Simulation summary

monoclinic LiMnF4(010) surface (P2_1/c, monoclinic), 4.6 Å film
functional: PBEsol
ionization potential: 7.15 eV

monoclinic HfNbSn2S8 (Pm, monoclinic), 2D sheet, 1 layer
functional: r2SCAN+D3(BJ)
mean distance to the nearest neighbour: 2.518 Å
height between the outermost atoms: 3.057 Å
lattice constant a: 3.578 Å
lattice constant b: 12.64 Å

NbIrCuAl (F-43m), In substituting for Al, 1 in 8
functional: BEEF-vdW
substitution energy: 1.24 eV

orthorhombic Sr2AgGa(010) surface (Amm2, orthorhombic), 4.5 Å film
functional: r2SCAN
mean distance to the nearest neighbour: 2.881 Å
distance between the film's outermost nuclei: 3.092 Å
shortest distance between two atoms: 2.589 Å

trigonal TiMo2Se6 (P3m1, trigonal), As dopant on a Se site (site 6 of 6), 1 in 24
functional: optB88-vdW
remark: doubtful: it includes the strain energy of another functional's geometry
substitution energy: 1.38 eV

orthorhombic MgCd2SSe2(100) surface (Cmc2_1, orthorhombic), 12.6 Å film
functional: HSE03
electron affinity: 4.00 eV

hexagonal SrCd6Zn3Ag (P-6m2, hexagonal)
functional: PET-OMat-S (machine-learned potential)
volume: 22.4 Å³ per atom

triclinic Cu4In2Al2S6TeSe (P1, triclinic)
functional: HSE06
volume: 21.4 Å³ per atom

monoclinic CaNbSi2O7 (C2, monoclinic), neutral interstitial H, 33-atom cell
functional: v2-sregTM
density of states within about 0.4 eV of the Fermi level: 0.455 states/eV per atom

monoclinic ZrNbNiP (P2_1/m, monoclinic)
functional: PBEsol
remark: without LO-TO splitting
top optical phonon: 396 cm⁻¹

tetragonal Rb2MgCl2Br2(100) surface (I4/mmm, tetragonal), 12.5 Å film
functional: HSE06
mean distance to the nearest neighbour: 2.808 Å
distance between the film's outermost nuclei: 10.30 Å
shortest distance between two atoms: 2.437 Å

Y8SnSb3Te4 (R-3m), neutral Y vacancy (next to 3 Sb and 3 Te), 32-atom cell
functional: PBEsol
density of states within about 0.4 eV of the Fermi level: 0.255 states/eV per atom

Hf3TaS2Se6 (P2/m), sheet, 1 layer
functional: r2SCAN+D3(BJ)
energy of formation: -1.36 eV per atom

half-Heusler MgNiSb (F-43m, cubic), In dopant on a Mg site, 1 in 8
functional: rSCAN
density of states within about 0.4 eV of the Fermi level: 0.428 states/eV per atom

TlAlPo2 (I4/mcm), (101) surface, 5.4 Å film
functional: PBEsol
surface energy: 0.17 J/m²

alpha-cristobalite BeF2 (P41212), (001) surface, 8.3 Å film
functional: v2-sregTM
electron affinity: 2.66 eV

Si2SSe3 (Cm), As substituting for Se (site 3 of 3), 1 in 18
functional: DSH
calculated widest gap near the Fermi level: 2.680 eV
calculated gap between filled and empty levels: 2.680 eV
net spin moment of the cell: 1 μB
largest spin moment on one atom: 0.399 μB

tetragonal Ta2FeB2 (P4/mbm, tetragonal), Ga dopant on a B site, 1 in 12
functional: r2SCAN
density of states within about 0.4 eV of the Fermi level: 0.333 states/eV per atom
spin polarisation near the Fermi level: 15.14 %
net spin moment of the cell: 12.27 μB
largest spin moment on one atom: 2.183 μB

SrPt3P (C2/m)
functional: HSE12
density of states within about 0.4 eV of the Fermi level: 0.301 states/eV per atom

tetragonal ScFeSi (P4/nmm, tetragonal)
functional: r2SCAN
lattice constant a: 3.935 Å
lattice constant c: 5.981 Å

orthorhombic Ag4Al3 (Immm, orthorhombic)
functional: v2-sregTM
density of states within about 0.2 eV of the Fermi level: 0.289 states/eV per atom

monoclinic SrTaNO2 (Pm, monoclinic), neutral O vacancy (site 2 of 6), 30-atom cell
functional: r2SCAN
net spin moment of the cell: 0.001 μB
largest spin moment on one atom: 0.000 μB

orthorhombic InGaP2 (Cmmm, orthorhombic)
functional: r2SCAN
elastic Debye temperature: 317.6 K

monoclinic Al5Ga3Sb4As4 (Cm, monoclinic)
functional: PBEsol
energy of formation: -0.07 eV per atom

tetragonal Nb5Mo (P4/mmm, tetragonal)
functional: HISS
density of states within about 0.4 eV of the Fermi level: 0.997 states/eV per atom

hexagonal Sc2SnN (P6_3/mmc, hexagonal)
functional: r2SCAN+SOC
density of states within about 0.2 eV of the Fermi level: 0.303 states/eV per atom

trigonal TaSn2S3Se3 (P3m1, trigonal)
functional: LDA
density of states within about 0.4 eV of the Fermi level: 0.249 states/eV per atom

Au3Cu8 (C2/m), neutral Cu vacancy (site 3 of 4), 33-atom cell
functional: r2SCAN
density of states within about 0.4 eV of the Fermi level: 0.295 states/eV per atom

hexagonal Ni3AgIn2 (P-6m2, hexagonal), neutral Ni vacancy, 36-atom cell
functional: r2SCAN
mean outward shift of the defect site's first shell of neighbours: -0.025 Å
largest shift of a host atom: 0.119 Å

orthorhombic Rh3CuZn2 (Cmmm, orthorhombic)
functional: PBEsol
elastic Debye temperature: 369.4 K

trigonal CsLaMnCl6 (P312, trigonal), Sb dopant on a Mn site, 1 in 6
functional: HSE06
calculated widest gap near the Fermi level: 2.599 eV
calculated gap between filled and empty levels: 0.961 eV
net spin moment of the cell: 26 μB
largest spin moment on one atom: 4.580 μB

RbNaHg2Br6 (R-3), Ga substituting for Hg, 1 in 8
functional: AM05
net spin moment of the cell: 1 μB
largest spin moment on one atom: 0.361 μB